{"formula": "Ir(111) with a terrace F coverage of 1.0 nm⁻²", "case": "etch step *IrF3 + *F → IrF4(g) (the Ir is an adatom, and takes F from the terrace), cell area 1.02 nm²", "xc": "r2SCAN+rVV10", "remark": "a structure isn't fully relaxed", "QTAIM charge of the reacting Ir atom in the transition state [e]": 1.34, "QTAIM charge of the reacting F atom in the transition state [e]": -0.58}